Simulation summary

At the r2SCAN meta-GGA level, orthorhombic La1 Pd4 Sb1 (space group Cmmm) shows an absorption cross section per unit volume of a small sphere in water from 400 to 700 nm of 22 μm²/μm³ and an absorption cross section per unit volume of a small sphere in water from 700 to 1350 nm of 5.5 μm²/μm³. According to r2SCAN meta-GGA, tetragonal In2 Mg1 Sc2 (space group P4/mbm) has an absorption cross section per unit volume of a small sphere in water from 400 to 700 nm of 23 μm²/μm³ and an absorption cross section per unit volume of a small sphere in water from 700 to 1350 nm of 6.9 μm²/μm³. According to r²SCAN+rVV10, Nb2S (space group P4/nmm) has an absorption cross section per unit volume of a small sphere in water from 400 to 700 nm of 14 μm²/μm³ and an absorption cross section per unit volume of a small sphere in water from 700 to 1350 nm of 4.3 μm²/μm³. According to r2SCAN meta-GGA, hexagonal Cu1 Pr1 Sn1 (space group P63/mmc) has an absorption cross section per unit volume of a small sphere in water from 400 to 700 nm of 17 μm²/μm³ and an absorption cross section per unit volume of a small sphere in water from 700 to 1350 nm of 5.5 μm²/μm³. According to r2SCAN meta-GGA, tetragonal Ag3 Al4 (space group I4mm) has an absorption cross section per unit volume of a small sphere in water from 400 to 700 nm of 6.9 μm²/μm³ and an absorption cross section per unit volume of a small sphere in water from 700 to 1350 nm of 2.2 μm²/μm³. At the r2SCAN meta-GGA level, monoclinic Ca1 Cu1 Ge3 (space group P2/m) shows an absorption cross section per unit volume of a small sphere in water from 400 to 700 nm of 14 μm²/μm³ and an absorption cross section per unit volume of a small sphere in water from 700 to 1350 nm of 5.2 μm²/μm³. At the r2SCAN meta-GGA level, Fe6AlSi (space group P4/mmm) shows an absorption cross section per unit volume of a small sphere in water from 400 to 700 nm of 16 μm²/μm³ and an absorption cross section per unit volume of a small sphere in water from 700 to 1350 nm of 6.6 μm²/μm³. According to r2SCAN meta-GGA, TiTaPd2 (space group P4/mmm) has an absorption cross section per unit volume of a small sphere in water from 400 to 700 nm of 18 μm²/μm³ and an absorption cross section per unit volume of a small sphere in water from 700 to 1350 nm of 4.3 μm²/μm³. At the r2SCAN meta-GGA level, rhombohedral Bi1 P4 Y5 (space group R-3m) shows an absorption cross section per unit volume of a small sphere in water from 400 to 700 nm of 12 μm²/μm³ and an absorption cross section per unit volume of a small sphere in water from 700 to 1350 nm of 7.1 μm²/μm³. At the r2SCAN meta-GGA level, Sr2InSi2 (space group P4/mbm) shows an absorption cross section per unit volume of a small sphere in water from 400 to 700 nm of 17 μm²/μm³ and an absorption cross section per unit volume of a small sphere in water from 700 to 1350 nm of 7.3 μm²/μm³. At the r²SCAN+rVV10 level, orthorhombic Ba4 O1 Sb1 Te1 (space group Cmcm) shows an absorption cross section per unit volume of a small sphere in water from 400 to 700 nm of 9.1 μm²/μm³ and an absorption cross section per unit volume of a small sphere in water from 700 to 1350 nm of 9.3 μm²/μm³. According to r2SCAN meta-GGA, Y2Au3Si2 (space group C2/m) has an absorption cross section per unit volume of a small sphere in water from 400 to 700 nm of 13 μm²/μm³ and an absorption cross section per unit volume of a small sphere in water from 700 to 1350 nm of 4.1 μm²/μm³. At the r2SCAN meta-GGA level, tetragonal In8 Pt1 Sc2 (space group P4/mmm) shows an absorption cross section per unit volume of a small sphere in water from 400 to 700 nm of 13 μm²/μm³ and an absorption cross section per unit volume of a small sphere in water from 700 to 1350 nm of 4.0 μm²/μm³. At the r2SCAN meta-GGA level, LaPd2Au (space group P4/mmm) shows an absorption cross section per unit volume of a small sphere in water from 400 to 700 nm of 15 μm²/μm³ and an absorption cross section per unit volume of a small sphere in water from 700 to 1350 nm of 5.0 μm²/μm³. At the r2SCAN meta-GGA level, orthorhombic Ba1 Ge2 Ir2 (space group Fddd) shows an absorption cross section per unit volume of a small sphere in water from 400 to 700 nm of 15 μm²/μm³ and an absorption cross section per unit volume of a small sphere in water from 700 to 1350 nm of 9.1 μm²/μm³. According to r2SCAN meta-GGA, tetragonal Ba2 Ga1 Mg3 Sn4 (space group P-4m2) has an absorption cross section per unit volume of a small sphere in water from 400 to 700 nm of 13 μm²/μm³ and an absorption cross section per unit volume of a small sphere in water from 700 to 1350 nm of 6.0 μm²/μm³. According to r2SCAN meta-GGA, monoclinic C4 Ca3 Ru1 (space group C2/m) has an absorption cross section per unit volume of a small sphere in water from 400 to 700 nm of 18 μm²/μm³ and an absorption cross section per unit volume of a small sphere in water from 700 to 1350 nm of 5.4 μm²/μm³. According to r2SCAN meta-GGA, tetragonal Ag4 Ga3 La2 Mg1 (space group P-4m2) has an absorption cross section per unit volume of a small sphere in water from 400 to 700 nm of 25 μm²/μm³ and an absorption cross section per unit volume of a small sphere in water from 700 to 1350 nm of 6.2 μm²/μm³. At the r2SCAN meta-GGA level, monoclinic Al1 Pd4 Zn5 (space group C2/m) shows an absorption cross section per unit volume of a small sphere in water from 400 to 700 nm of 34 μm²/μm³ and an absorption cross section per unit volume of a small sphere in water from 700 to 1350 nm of 1.4 μm²/μm³. At the r2SCAN meta-GGA level, Sr3Ag3Al8 (space group Immm) shows an absorption cross section per unit volume of a small sphere in water from 400 to 700 nm of 13 μm²/μm³ and an absorption cross section per unit volume of a small sphere in water from 700 to 1350 nm of 4.2 μm²/μm³. According to r2SCAN meta-GGA, tetragonal Mg1 Rh1 Sc1 (space group I4mm) has an absorption cross section per unit volume of a small sphere in water from 400 to 700 nm of 18 μm²/μm³ and an absorption cross section per unit volume of a small sphere in water from 700 to 1350 nm of 6.4 μm²/μm³. According to r²SCAN+rVV10, tetragonal Ag2 Br4 Rb1 (space group P42/mmc) has an absorption cross section per unit volume of a small sphere in water from 400 to 700 nm of 8.7 μm²/μm³ and an absorption cross section per unit volume of a small sphere in water from 700 to 1350 nm of 3.8 μm²/μm³. At the r2SCAN meta-GGA level, SnVSe2 (space group P-6m2) shows an absorption cross section per unit volume of a small sphere in water from 400 to 700 nm of 17 μm²/μm³ and an absorption cross section per unit volume of a small sphere in water from 700 to 1350 nm of 6.0 μm²/μm³. According to r2SCAN meta-GGA, orthorhombic Mo3 P2 (space group Pnma) has an absorption cross section per unit volume of a small sphere in water from 400 to 700 nm of 9.6 μm²/μm³ and an absorption cross section per unit volume of a small sphere in water from 700 to 1350 nm of 4.2 μm²/μm³. According to r²SCAN+rVV10, monoclinic Ba1 Bi2 Pd1 Pt1 (space group P21/m) has an absorption cross section per unit volume of a small sphere in water from 400 to 700 nm of 22 μm²/μm³ and an absorption cross section per unit volume of a small sphere in water from 700 to 1350 nm of 7.4 μm²/μm³. At the r2SCAN meta-GGA level, orthorhombic Au1 Ca2 Ge2 Si1 (space group Fmmm) shows an absorption cross section per unit volume of a small sphere in water from 400 to 700 nm of 10 μm²/μm³ and an absorption cross section per unit volume of a small sphere in water from 700 to 1350 nm of 6.8 μm²/μm³. According to r2SCAN meta-GGA, rhombohedral Co2 Ir1 Pt1 (space group R-3m) has an absorption cross section per unit volume of a small sphere in water from 400 to 700 nm of 11 μm²/μm³ and an absorption cross section per unit volume of a small sphere in water from 700 to 1350 nm of 2.8 μm²/μm³. According to r2SCAN meta-GGA, orthorhombic Ba1 Pd1 S3 Y1 (space group Cmcm) has an absorption cross section per unit volume of a small sphere in water from 400 to 700 nm of 4.4 μm²/μm³ and an absorption cross section per unit volume of a small sphere in water from 700 to 1350 nm of 9.3 μm²/μm³. According to r2SCAN meta-GGA, orthorhombic Au3 Mg2 Zn2 (space group Cmmm) has an absorption cross section per unit volume of a small sphere in water from 400 to 700 nm of 11 μm²/μm³ and an absorption cross section per unit volume of a small sphere in water from 700 to 1350 nm of 2.4 μm²/μm³. According to r2SCAN meta-GGA, orthorhombic C3 La3 Ru1 (space group Cmcm) has an absorption cross section per unit volume of a small sphere in water from 400 to 700 nm of 13 μm²/μm³ and an absorption cross section per unit volume of a small sphere in water from 700 to 1350 nm of 7.2 μm²/μm³. At the r2SCAN meta-GGA level, rhombohedral Mg1 Pd4 Sn2 (space group R-3m) shows an absorption cross section per unit volume of a small sphere in water from 400 to 700 nm of 38 μm²/μm³ and an absorption cross section per unit volume of a small sphere in water from 700 to 1350 nm of 2.3 μm²/μm³. According to r2SCAN meta-GGA, orthorhombic Au1 O1 Sb1 Sc4 (space group Cmcm) has an absorption cross section per unit volume of a small sphere in water from 400 to 700 nm of 21 μm²/μm³ and an absorption cross section per unit volume of a small sphere in water from 700 to 1350 nm of 6.2 μm²/μm³.